bare Mo(110), C atom (bonded to 3 F, and to Mo of the surface) of intact adsorbed CF3, coverage 0.89 per nm² by r²SCAN ΔSCF on r²SCAN+rVV10 geometries (remark: not checked against measurements) => core-level C 1s binding-energy shift (relative to C bonded to 4 H in gaseous CH4, after adding the adsorbate-free surface's work function) 3.55 eV, initial-state part of the C 1s shift (relative to C bonded to 4 H in gaseous CH4, after adding the adsorbate-free surface's work function) 7.00 eV, final-state (screening) part of the C 1s shift (relative to C bonded to 4 H in gaseous CH4, after adding the adsorbate-free surface's work function) -3.45 eV
pristine copper (111) substrate, C atom (bonded to H and 2 C; one of 5 alike) of intact adsorbed PhSH, at a coverage of 1.14/nm² by r²SCAN ΔSCF on r²SCAN+rVV10 geometries (remark: not checked against measurements) => core-level C 1s binding-energy shift (relative to C bonded to H and 2 C in gaseous PhSH, a mean over 5 such atoms, after adding the adsorbate-free surface's work function) -0.84 eV, initial-state part of the C 1s shift (relative to C bonded to H and 2 C in gaseous PhSH, a mean over 5 such atoms, after adding the adsorbate-free surface's work function) 1.44 eV, final-state (screening) part of the C 1s shift (relative to C bonded to H and 2 C in gaseous PhSH, a mean over 5 such atoms, after adding the adsorbate-free surface's work function) -2.28 eV